First-principles data

SevenNet-0 (machine-learned potential) run on Sn2GeSi4 (R3m) finished: minimum optical phonon frequency ω_min at the Γ point (imaginary modes negative) = 19.59 cm⁻¹